formula  space group  functional  result  experimental value
CuVS2  R3m  DFT-r2SCAN  mean Bader charge (Cu) 0.55 e; mean Bader charge (V) 1.41 e; mean Bader charge (S) -0.98 e  -
NiMn2O4  Imma  r²SCAN+U  gap slope with pressure 0.3 meV/GPa; calculated gap slope with log volume -0.06 eV; calculated least direct gap slope with log volume -0.33 eV; log moment slope with log volume 0.28; hydrostatic bulk modulus 175 GPa  NiMn2O4 (Fd-3m): bulk modulus 206 GPa
W2RhIr9  P4/mmm, No. 123  DFT-r2SCAN  states at the Fermi level per eV per atom of its element (W 5d) 0.53; states at the Fermi level per eV per atom of its element (Rh 4d) 1.61; states at the Fermi level per eV per atom of its element (Ir 5d) 0.60  -
RbCu2VS4  Ama2, No. 40  DFT-r2SCAN  distance to the next valence band 0.01 eV  -
Ba2VN3  Cmce  DFT-r2SCAN  mean Bader basin volume (Ba) 25.1 Å³; mean Bader basin volume (V) 8.0 Å³; mean Bader basin volume (N) 17.5 Å³  -
Na2AmAtO6  R-3, No. 148  DFT-r2SCAN  volume 14.0 Å³ per atom  -
La2Mg2In  C2/m, No. 12  DFT-r2SCAN  bulk modulus 36 GPa  -
RbBeAmF6  P21/m, No. 11  DFT-r2SCAN  energy of formation -3.67 eV per atom  -